[r2SCAN] Cl solute atom at the [001] symmetric tilt Σ5 (310) grain boundary in face-centred cubic Cu, Cu-site substitution, d = 1.6 Å from the GB plane, GB area per solute 0.81 nm² (remark: this method missed its lab check): solute binding energy relative to a substitutional site in bulk Cu, negative if bound = -0.62 eV